1. a-HfO$_{2}$ (6.7 OH/nm²), band of the bend of OH bonded to two Hf (the 2nd highest in wavenumber of 4 such; one mode per cell) at the reacting site before the step O-H* + HfCl4 → O-HfCl3* + HCl, in-plane cell area of 1.2 nm²: PBEsol (remark: not checked against measurements; one small patch, and a learned potential made the glass) IR intensity per cell from the dynamic dipole normal to the surface 0.1 km/mol